DFT results

Compound  Space group  Case  observed  Theory  Remark  Result
rocksalt-TaC(001)/fcc-Rh(111) interface  -  listed from the bottom up, matched at 3:5 surface cells, strained by up to 2.2%, each crystal's close-packed rows turned from the last one's by 14°  -  r2SCAN  an idealized interface  net Bader charge of the lower TaC layer normalised by area 2.2 e/nm²; Bader charge per area on the upper Rh (positive = electron loss) -2.2 e/nm²
the reaction Ta(N(CH3)2)N* + H* → TaN* + HN(CH3)2* on N-terminated ε-TaN(10-11)  -  -  -  harmonic transition-state theory on rev-vdW-DF2  this method missed its lab check on barriers; the saddle is only one stage's, and another may be higher; a lower path, on which other bonds change too, may exist; DFT didn't follow the whole path  log10 of the forward rate constant in s⁻¹ at 200 °C, per site at unit coverages -13.1; log10 of the forward rate constant in s⁻¹ at 300 °C, per site at unit coverages -8.6; log10 of the forward rate constant in s⁻¹ at 400 °C, per site at unit coverages -5.4; log10 k_b (s⁻¹ per site, unit coverages) at 300 °C 2.0
wurtzite GaN  P63mc  complex formed by H at an interstitial site and a native N interstitial, in its lowest form at each charge  -  DD-r2SCAN  the pair may not be bound; not checked against measurements  relaxation volume at charge +2, Fermi level at the top of the valence band 15.6 Å³; ΔV_rel (q = +2, E_F = E_C) 27.7 Å³; ∂E^f/∂ε_biax, (001) plane, tensile ε > 0, q = +2, E_F = VBM -403 meV/%; strain derivative of the defect formation energy for uniaxial stress along [100] (tensile strain positive), charge state +2, E_F at the VBM, minimum over defect orientations -195 meV/%; max ∂E_form/∂ε for [100] uniaxial stress, tension positive, maximum taken over orientations, charge state q = +2, ε_F = VBM -77 meV/%
amorphous SiO2 with 1.4 free OH groups per square nanometre  -  reaction Si* + CH3COOH(g) → Si(CH3COO)* + H* (on O) at a top Si atom (originally bonded to 4 O), 1.45 nm² cell  -  rev-vdW-DF2//r2SCAN+rVV10  not checked against measurements; one patch of a glass that a learned potential made; the site is in a strained three-membered ring; the surface is metastable, as it has a lower form  energy change on ligand uptake -1.60 eV
4-layer stack of InSe in AbbA BccB CaaC AbbA stacking  -  sites lettered from the bottom, anions in capitals, doped by two symmetric gates, carriers at 300 K, atoms held fixed  -  rev-vdW-DF2  not checked against measurements  fraction of carriers in layer 3 from the bottom at a hole density of 1×10¹³ cm⁻² 0.33; fraction of carriers in layer 4 from the bottom at a hole density of 1×10¹³ cm⁻² 0.17; fraction of carriers in layer 1 from the bottom at a hole density of 0.3×10¹³ cm⁻² 0.16; fraction of carriers in layer 2 from the bottom at a hole density of 0.3×10¹³ cm⁻² 0.34; fraction of carriers in layer 3 from the bottom at a hole density of 0.3×10¹³ cm⁻² 0.34; fraction of carriers in layer 4 from the bottom at a hole density of 0.3×10¹³ cm⁻² 0.16
a-In-Ga-O (cation ratio In:Ga = 1:1)  -  O atom (neighbours Ga at 1.79 Å (which has 3 O), In at 2.08 Å (6 O), In at 2.15 Å (5 O); 2.95 Å from the defect) at an O vacancy (charge +1; the missing O was bonded to 1 In and 2 Ga; nearest metals In at 1.5 Å, Ga at 1.8 Å, Ga at 3.5 Å, Ga at 3.5 Å and In at 3.5 Å)  -  r2SCAN  not checked against measurements; a learned potential made the glass; this form is never the stable one in HSE06  ¹⁷O isotropic hyperfine coupling constant -20.6 MHz; oxygen-17 principal hyperfine parameter A of smallest magnitude -8.7 MHz; ¹⁷O hyperfine principal value (intermediate in magnitude) -9.1 MHz; largest-magnitude principal value of the ¹⁷O hyperfine tensor -44.1 MHz
bare NiSi(010), in the setting Pnma, whose b is the shortest axis  -  surface Ni atom (bonded to 4 Si, and to Cl of the adsorbate; 0.2 Å above the adsorbate-free surface's top heavy atom) beside intact adsorbed SiMe3Cl, coverage 0.89 per nm²  -  PBEsol ΔSCF on r2SCAN+rVV10 geometries  its lab check passed, but had no case like this; the thin slab distorts; the surface is metastable, as it has a lower form; at best metastable, as a reacted form is lower  E_B(Ni 2p3/2) − E_B(substrate Ni 2p3/2) -0.85 eV
gas-phase dissociation SnH3(OiPr)⁺ → SnH3 + OiPr⁺ (rearranged)  -  -  -  ωB97M-V//ωB97X-D3(BJ)  not checked against measurements  D(0 K) -0.01 eV
MgO  Fm-3m  Cl migration by the interstitial mechanism, path: the lowest for long-range travel, charge +1  -  HSE06  not checked against measurements  lowest principal value of the elastic dipole difference, saddle point minus orientation-averaged ground state (positive = expansive) -10.3 eV; middle principal value of the elastic dipole difference between the transition state and the orientational average of the ground state, positive for expansion -2.6 eV; highest principal value of the activation elastic dipole tensor (saddle point minus orientation-averaged ground state, positive for expansion) 9.8 eV
wurtzite AlN  P63mc  interstitial N next to interstitial N, in its lowest form at each charge  -  HSE06  not checked against measurements  relaxation volume of the defect with charge 0 17.9 Å³; strain derivative of the formation energy in charge state 0 under tensile biaxial strain in the (001) plane -331 meV/%; lowest slope of formation energy vs. tensile strain among defect orientations, uniaxial stress along [100], charge 0 -167 meV/%; strain sensitivity of the defect formation energy under [100] uniaxial tensile stress, signed maximum over orientations (q = 0) -18 meV/%
Si-Si cleavage reaction between F⁻(aq) and the SiH2(OH)-SiH3 cluster model of silicon  -  3 further explicit waters, etchant at 1 mol/L, associative path  -  ωB97M-V/SMD//B3LYP-D4  this method missed its lab check  electronic energy ΔE of the prereaction complex referenced to the free reactants -42.8 kJ/mol; TS1 electronic energy relative to the free reactants (Si-F bond forms) -23.0 kJ/mol; electronic energy ΔE of the first intermediate (an adduct) with the separated reactants as zero -42.0 kJ/mol; ΔE‡_elec (separated reactants → TS2, Si–Si bond rupture) -12.6 kJ/mol; E_elec rel. to isolated reactants (2nd intermediate, bond broken, new group on centre) -14.7 kJ/mol; electronic energy of the third saddle point (H transfer) relative to the separated-reactant limit -8.0 kJ/mol
Re  P63/mmc  vacancy-assisted W migration, on Re's site, paired with a vacancy of Re  -  PBEsol on r2SCAN geometries  not checked against measurements  3D migration barrier 1.77 eV; energy of the highest solute–vacancy exchange transition state above the lowest-energy solute–vacancy pair 1.14 eV; E_b(solute–vacancy), with E_b > 0 for attraction 0.11 eV
Co on the Al site at the Σ3 (112)[1-10] symmetric tilt grain boundary of CsCl-type NiAl  -  2.49 solute atoms per nm²  -  PBEsol  -  local magnetic moment on the Co solute 1.14 μ_B
bcc Ta  -  -  electron–phonon coupling constant 0.7 (tunnelling)  r2SCAN  not checked against measurements  electron-phonon coupling constant λ 1.01; λ_tr 0.975; logarithmically averaged phonon energy ħω_log 12.3 meV
rutile-phase TiO2 containing 2 Al in place of Ti and 1 vacant O site per 16 formula units  -  lowest arrangement found, (101) film clamped to the lattice of RuO2, space group P1, the ideal rutile cell's axes, single domain at 0 K and fixed strain  -  r2SCAN+rVV10 with PBEsol's Born charges and ε∞  this method missed its lab check; the rutile cell can't hold a distortion that may lower it; functionals disagree over twofold along one direction; for one orientation of the dopants; the cell is polar, so this may be a frozen ferroelectric's response; undoped rutile TiO2 comes out much too soft  average static dielectric constant 184; static relative permittivity along the film normal 322; static dielectric constant along a 83.2; zero-frequency dielectric constant for E ∥ b 71.8; static permittivity ε_c 396
reconstructed hydroxylated hexagonal La2O3(0001) with OH groups after adsorption of 6.7 HF/nm²  -  1.20 nm² cell  -  r2SCAN+rVV10  a rebuilt layer, which a real surface needn't reach  mean q_Bader(O) before modification, lifted surface O bonded to 1 added H atoms -1.31 e; post-modification mean Bader charge, lifted surface O bonded to 1 added H -1.25 e; ⟨d(O–La)⟩ before modification (unbroken back bonds, lifted surface O bound to 1 added H) 2.483 Å; average length of the intact O–La back bonds after surface modification (lifted surface O bonded to 1 added H) 2.550 Å
neutral Se atom interacting with a neutral Pt atom in vacuum  -  lowest electronic state found, the interaction energy over the bare nuclei's repulsion  -  scalar-relativistic r2SCAN  not checked against measurements  screening function Φ(R = 0.35 Å) 0.0832; screening function Φ(R = 0.4 Å) 0.0653; screening function Φ(R = 0.45 Å) 0.0518; screening function Φ(R = 0.5 Å) 0.0411; screening function Φ(R = 0.6 Å) 0.0258; screening function Φ(R = 0.7 Å) 0.0170
reaction Rh(cod)(Cp)* → Rh(Cp)* + cod* on Rh(211)  -  cod: 1,5-cyclooctadiene  -  optB88-vdW//rev-vdW-DF2  this method puts whole depositions too far uphill  Δ_rE for separately adsorbed species -1.61 eV
4H-SiC  P63mc  Co at an interstitial site, 4H polytype, charge +1, spin 1, about C3v symmetry, nucleus: C with 4 Si at 1.89 to 1.95 Å and 1 Co at 2.29 Å, 2.29 Å from the atom with the most spin, mean of 3 alike  -  r2SCAN on HSE06 geometries  -  Voronoi atomic spin population ρ 0.049 electrons
IrAl  Pm-3m  free-standing 0.57 nm diameter [111] nanowire, 10 atoms per repeat, as Al5Ir5, 300 K, current along the wire  -  RPBE on rescaled r2SCAN geometries  not checked against measurements  ballistic conductance at -0.2 eV relative to the Fermi level 0.557 G₀; ballistic conductance at -0.1 eV relative to the Fermi level 1.49 G₀; ballistic conductance at +0.1 eV relative to the Fermi level 2.67 G₀; ballistic conductance at +0.2 eV relative to the Fermi level 2.93 G₀
Nb2B3  Cmcm  r2SCAN structure, axes c < a < b  -  LAK + Boltzmann transport with a constant mean free path  the same calculation in r2SCAN missed its lab check  ordinary Hall coefficient R_0 at 295 K in a weak field parallel to a (negative for electron-like carriers) -0.598 ×10⁻¹⁰ m³/C; 295 K ordinary Hall coeff. (low field, B along b, − for electrons, + for holes) -0.111 ×10⁻¹⁰ m³/C; normal Hall coefficient at 295 K in a weak magnetic field parallel to c (negative for n-type conduction) -0.752 ×10⁻¹⁰ m³/C; orientationally averaged weak-field ordinary Hall coefficient at 295 K -0.487 ×10⁻¹⁰ m³/C
PH3⁺ + BH + 2e⁻ fragmentation channel of gas-phase BH(PH3) under electron impact  -  -  -  B2GP-PLYP-D3(BJ)//ωB97X-D3(BJ)  not checked against measurements  thermodynamic threshold (T = 0 K) 10.60 eV
wurtzite AlN with In on 33.3% of the cation sites  -  (0001) film at +3% biaxial strain, one quasi-random Al32In16N48 cell, single domain  -  r2SCAN+rVV10  -  frozen-ion piezoelectric stress coefficient e33 -0.44 C m⁻²; e33, ionic part 2.32 C m⁻²; elastic constant C33 without internal-strain relaxation 374 GPa
amorphous In-Ga-Zn-O (In:Ga:Zn = 5:1:3)  -  O atom (bonded to 3 In and 1 Zn; 3.78 Å from the defect) at interstitial H (charge -1; as H on metal; nearest metals In at 1.8 Å, In at 2.1 Å, Zn at 2.3 Å, In at 3.2 Å and In at 3.3 Å)  -  LAK on r2SCAN geometries  such values missed their lab check; a learned potential made the glass; usually not the lowest form at this charge; includes a lasting rearrangement of the glass  C_Q(¹⁷O) 1.54 MHz